compound; symmetry; theory; energy of mixing ΔE_mix (reference states: Na₂CuAs and K₂CuAs, both in space group Cmcm) [meV atom⁻¹]
KNa3Cu2As2; Pm; r2SCAN+D3(BJ); 26.25